| compound | symmetry | case | theory | remark | result |
|---|---|---|---|---|---|
| hexagonal La2O3 | - | (Zr_La + O_i) complex, charge +2, at a 6-fold site of O, C1 symmetry, local vibrational mode: the only one found about its light atoms, mainly a stretch of O-O | r2SCAN | its lab check passed, but had no case like this | harmonic wavenumber 1010 cm^-1; harmonic LVM frequency with the defect's ¹⁶O replaced by ¹⁸O 983 cm^-1; harmonic wavenumber ν̃ with oxygen-18 substituted for one oxygen-16 atom at a distance of 1.37 Å from the defect's oxygen 981 cm^-1 |
| OH-terminated α-cristobalite SiO2(101) with 4.9 single Si-OH groups per nm² | - | band of the torsion of OH bonded to Si (one mode per cell) at the reacting site after the step O-MoCl4* + SiH4 → O-MoHCl3* + SiH3Cl (earlier: MoCl5 binds at O-H and loses Cl as HCl), 1.6 nm² per periodic cell | r²SCAN+rVV10 | such values missed their lab check in r2SCAN+rVV10; noisy force constants; the product may have lower forms | harmonic wavenumber 430 cm^-1; harmonic vibrational frequency upon H-to-D isotopic substitution 305 cm^-1 |
| amorphous InGaZnO4 surface with 6.9 OH groups per nm² | - | band of the bend of OH bonded to Ga and In (the higher in wavenumber of 2 such; one mode per cell) at the reacting site after the step O-H* + TiCl4 → O-TiCl3* + HCl, 1.2 nm² per periodic cell | PBEsol | such values missed their lab check in r2SCAN+rVV10; one small patch, and a learned potential made the glass; the product may have lower forms | harmonic wavenumber 1004 cm^-1 |
| diamond-cubic Ge | - | (B_Ge + S_Ge) complex, at the measured lattice, charge +1, C3v symmetry, local vibrational mode: the highest of 2, 2-fold degenerate | PBEsol | - | harmonic vibrational frequency (64-site supercell, single k-point) 621 cm^-1 |
| 2H-MoS2 | P63/mmc | P on S's site next to a vacancy of Mo, 2H polytype, at the measured lattice, charge -3, C1 but nearly Cs symmetry, local vibrational mode: the highest of 2, mainly a stretch of S-P | HSE06 | the structure may be metastable in r2SCAN | harmonic wavenumber 547 cm^-1 |
| 4H-SiC | P63mc, no. 186 | (B_Si + C_Si) complex, 4H polytype, charge 0, C1 symmetry, local vibrational mode: the 5th highest of 5 found about its light atoms, mainly a stretch of C-C, in a phonon gap | r2SCAN | its lab check passed, but had no case like this; further local modes may be missing | harmonic wavenumber 667 cm^-1; harmonic wavenumber ν̃ with the defect's carbon-12 atom replaced by carbon-13 665 cm^-1; harmonic frequency with one ¹²C atom 1.69 Å from the defect's C replaced by ¹³C 654 cm^-1 |
| Ru(0001), with a quarter layer of O in hcp hollows (2×2) | - | band of the rock of CH3 bonded to N (mixed with the antisymmetric N-C stretch of CH3 bonded to N; the lower in wavenumber of 2 such; 12 modes per cell) at the reacting site after the step Ti(NMe2)4 → Ti(NMe2)3* + NMe2*, 1.0 nm² cell | r²SCAN+rVV10 | such values missed their lab check in r2SCAN+rVV10; the product may have lower forms | harmonic band position averaged over modes with intensities as weights 1094 cm^-1; harmonic vibrational frequency upon H-to-D isotopic substitution 866 cm^-1 |
| B4 ZnO | - | (S_O + V_Zn) complex, charge 0, Cs symmetry, local vibrational mode: the highest of 4 found about its light atoms, mainly a stretch of O-S | r2SCAN | its lab check passed, but had no case like this; may lie within the host's longitudinal optical band | harmonic wavenumber 597 cm^-1; ω_harm (³²S → ³⁴S at the defect S atom) 593 cm^-1 |
| NH2/NH-terminated β-Si3N4(0001) (6.0 NH2 nm⁻², 6.0 NH nm⁻²) | - | band of the antisymmetric N-H stretch of NH2 bonded to Hf (2 modes per cell) at the reacting site after the step N-Hf(NH2)(NEtMe)2* + NH3 → N-Hf(NH2)2(NEtMe)* + HNEtMe (earlier: Hf(NEtMe)4 binds at N-H and loses NEtMe as HNEtMe, then NH3 replaces the grafted group's NEtMe with NH2, releasing HNEtMe), 1.5 nm² per periodic cell | rev-vdW-DF2 | such values missed their lab check in r2SCAN+rVV10; the product may have lower forms | harmonic band position averaged over modes with intensities as weights 3479 cm^-1 |
| MgO | Fm-3m | Li on Mg's site next to N on O's site, charge +3, Cs symmetry, local vibrational mode: the 3rd highest of 3, shared by the defect's Li and N | RPBE at r²SCAN's lattice | its lab check passed, but had no case like this | harmonic wavenumber 759 cm^-1 |
| zinc-blende GaAs | F-43m, no. 216 | (As_Ga + B_Ga) complex, charge 0, Cs symmetry, local vibrational mode: the 2nd highest of 3 | HSE06 at r²SCAN's lattice | - | harmonic vibrational frequency (64-site supercell, single k-point) 544 cm^-1 |
| 2H-WSe2 | - | (P_Se + V_W) complex, 2H polytype, at the measured lattice, charge -2, C1 but nearly Cs symmetry, local vibrational mode: the highest of 2 | RPBE | the ground state's spin is unsure; may depend on the cell's size and k-points | harmonic wavenumber 384 cm^-1 |
| orthorhombic HfO2 | Pca21, no. 29 | O_i defect, charge 0, at a 3-fold site of O, C1 symmetry, local vibrational mode: the only one, mainly a stretch of O-O | RPBE at r²SCAN's lattice | its lab check passed, but had no case like this | harmonic wavenumber 904 cm^-1 |
| wurtzite GaN | P63mc, no. 186 | (Fe_Ga + Be_i) complex, charge +2, Cs symmetry, local vibrational mode: the 2nd highest of 5 | PBEsol at r²SCAN's lattice | - | harmonic wavenumber 807 cm^-1 |
| diamond C(111):H surface (one H per top-layer C) | - | gain peak (mostly the antisymmetric deformation of CH3 bonded to N; the lower in wavenumber of 2 such) in the infrared difference spectrum (after less before, reacting groups only, field normal to the surface, 20 cm-1 line width) of the step C-H* + Hf(NMe2)4 → C-Hf(NMe2)3* + HNMe2, 0.9 nm² per periodic cell | r²SCAN+rVV10 | the product may have lower forms | harmonic wavenumber 1462 cm^-1 |
| p(2×2)-O on Ir(111) at a quarter monolayer in fcc hollows | - | band of the scissor of CH2 bonded to C and Ir (one mode per cell) at the reacting site after the step Ru(EtCp)2 → C14H17Ru* + H* (Ru(EtCp)2 dissociates at a C-H bond of an ethyl's CH3), 1.0 nm² per periodic cell | rev-vdW-DF2 | such values missed their lab check in r2SCAN+rVV10; the product may have lower forms | harmonic wavenumber 1379 cm^-1 |
| pristine W(110) | - | band of the C-C stretch of C bonded to three C and Ru (mixed with the antisymmetric deformation of CH3 bonded to C; one mode per cell) at the reacting site after the step Ru(dmbd)(CO)3 → Ru(dmbd)(CO)2* + CO* (dmbd = 2,3-dimethylbutadiene), 1.1 nm² per periodic cell | r²SCAN+rVV10 | such values missed their lab check in r2SCAN+rVV10; the product may have lower forms | harmonic wavenumber 1421 cm^-1 |
| zinc-blende SiGe | - | (V_Ge + O_i) complex, an ordered alloy, charge 0, C2v symmetry, local vibrational mode: the highest of 5, an asymmetric Si-O-Si stretch | PBEsol at r²SCAN's lattice | - | harmonic vibrational frequency (64-site supercell, single k-point) 813 cm^-1 |
| m-ZrO2 | - | (Ga_Zr + Si_Zr) complex, charge -1, C1 symmetry, local vibrational mode: the 2nd highest of 3 | HSE06 at r²SCAN's lattice | its lab check passed, but had no case like this | harmonic wavenumber 885 cm^-1 |
| hydroxylated α-Al2O3(0001), with 15.3 bridging OH per nm² | - | band of the symmetric Hf-O stretch of O bonded to two Al and Hf (mixed with the Al-O stretch of O bonded to two Al and Hf; skeletal bend at Al bonded to six O; one mode per cell) at the reacting site after the step O-H* + O-Hf(OH)3* → (O)2Hf(OH)2* + H2O (earlier: HfCl4 binds at O-H and loses Cl as HCl, then H2O replaces the grafted group's Cl with OH, releasing HCl (three times)), 1.4 nm² cell | PBEsol | such values missed their lab check in r2SCAN+rVV10; the product may have lower forms | harmonic wavenumber 834 cm^-1 |
| θ_O = 0.5 ML on Mo(110), threefold hollow sites, (2×1) | - | band of the Mo-O stretch of OH bonded to three Mo (one mode per cell) at the reacting site after the step H2O → OH* + H* (H2O dissociates at a bond to H), 1.1 nm² per periodic cell | PBEsol | such values missed their lab check in r2SCAN+rVV10; the product may have lower forms | harmonic wavenumber 343 cm^-1 |
| zircon-type HfSiO4 | - | (B_Si + Ti_Hf) complex, charge -1, C2v symmetry, local vibrational mode: the 3rd highest of 4, in a phonon gap | RPBE at r²SCAN's lattice | its lab check passed, but had no case like this | harmonic wavenumber 786 cm^-1 |
| ZrSiO4 | I41/amd | interstitial H, charge -1, C2h symmetry, local vibrational mode: the highest of 2 | PBEsol at r²SCAN's lattice | rough, as the stretch pulls hard on its neighbours | harmonic wavenumber 2125 cm^-1 |
| otherwise Cl-terminated Si(001)-2×1 | - | band of the Si-Cl stretch of Cl bonded to Si (one mode per cell) at the reacting site after the step SiHCl3(g) → SiHCl2* + Cl* (at the two atoms of one dimer (bare Si and bare Si)), 2.4 nm² per periodic cell | rev-vdW-DF2 | the product may have lower forms | harmonic wavenumber 513 cm^-1 |